PBEsol run on BaMg2Sb2 (P-3m1) finished: formation energy from the elements = -0.78 eV atom⁻¹
PBEsol run on Pb8SSe3Te4 (R-3m) finished: θD from the mean sound velocity = 196.3 K
HSE06 run on BaRhIrSi2 (I-4m2) finished: DOS near EF (about ±0.2 eV) = 0.184 states/eV per atom
PBEsol run on KRbTl2O2 (Cm) finished: transverse acoustic velocity vT in polycrystalline form = 1.399 km s⁻¹, θD from the mean sound velocity = 160.3 K
r²SCAN run on Rb4Ta3NbO12 (Im-3m), on the lattice of K4Ta3NbO12 finished: nearest-neighbor distance averaged over all atoms = 2.160 Å, average distance from the Rb site to its 12 nearest neighbors = 2.823 Å
PBEsol run on SrIrZnGa (R3m) finished: DOS near EF (about ±0.2 eV) = 0.573 states/eV per atom, average vF = 4.324 10⁵ m/s, VRH shear modulus G = 23.88 GPa, Young's modulus (Voigt–Reuss–Hill average) = 64.29 GPa, elastic modulus C11 = 138.5 GPa, elastic modulus C12 = 83.10 GPa
AM05 run on KScTi2O6 (Imm2) finished: directionally averaged hole effective mass (harmonic mean) = 0.965 m_0
GFN1-xTB (tight binding) run on Zr3SSe5 (P3m1), at 2 GPa (remark: doubtful: it relaxed to a cell whose proportions differ from the given one's by over 8%; without LO-TO splitting) finished: top zone-centre optical mode = 263 cm⁻¹
HSE06 run on RuNiGaSi (Pmmm) finished: DOS near EF (about ±0.2 eV) = 0.327 states/eV per atom, average vF = 6.098 10⁵ m/s
SevenNet-0+D3(BJ) (machine-learned potential) run on In2NP (P3m1), +1.5% biaxial strain in the (0001) plane finished: strain-induced change in total energy = 3.310 meV/atom, avg. in-plane stress (+ = tension) = 1.713 GPa
HISS run on CoGaGe (F-43m) (remark: without LO-TO splitting) finished: top zone-centre optical mode = 242 cm⁻¹
HSE06 run on La2CuSbS5 (Ima2) finished: mean atomic volume = 21.5 A^3/atom